Computed values

Crystal	Space group	measured	Method	Bulk modulus [GPa]
Ga2Al3As5	R3m	-	PET-MAD-S 1.6+D3(BJ) (machine-learned potential)	69
In2Ga6P6SbAs	P1, #1	-	GFN1-xTB (tight binding)	69
PtCu2Al2	C2/m	-	PET-OMat-S (machine-learned potential)	147
Fe2CoPd	P4/mmm, #123	-	PET-OMat-S (machine-learned potential)	170
Fe2TeS3	Pm	-	SevenNet-l3i5 (machine-learned potential)	115
In5PAsSb3	R3m, #160	-	MACE-MPA-0 (machine-learned potential)	45
BaCaPb2Ti4O12	Amm2, #38	-	SevenNet-0 (machine-learned potential)	61
MgAu2TiGe2	R3m, #160	-	GGA-PBEsol	108
Si9C	R3m	-	PET-MAD-S 1.6 (machine-learned potential)	99
Al5PAs4	Imm2, #44	-	GGA-PBEsol	75
Sn4Se7S	R3m, #160	-	PET-MAD-S 1.6 (machine-learned potential)	40
LaSc2S3	Immm, #71	-	SevenNet-l3i5 (machine-learned potential)	96
MgCdZn2O4	I4/mmm, #139	-	MACE-MPA-0 (machine-learned potential)	150
TaWMo2Si8	Pmmm	-	GGA-PBEsol	215
YScN2	P4/mmm	-	PET-MAD-S 1.6 (machine-learned potential)	162
Mg2TiSnO6	R3, #146	-	MACE-MPA-0 (machine-learned potential)	153
In3PAs2	C2, #5	-	LDA	64
Lu2InSbO6	R3	-	GGA-PBEsol	136
Ca2Mg4AsBi3	P3m1	-	GGA-PBEsol	41
AgPd3	Pm-3m	-	MACE-MPA-0 (machine-learned potential)	128
Ti3C2F	P-4m2, #115	-	PET-MAD-S 1.6 (machine-learned potential)	168
RbSrCl3	Cmcm, #63	-	GGA-PBE	18
MoW2Sn6	C222	-	GGA-PBE	128
Te-I	-	bulk modulus 23 GPa (298 K)	PET-OMat-S+D3(BJ) (machine-learned potential)	33